First-principles data

According to GGA-PBEsol, the (010) surface plane of orthorhombic PdZrGe (Pnma) (film 7.9 angstroms in thickness) has a surface energy of 2.28 J/m².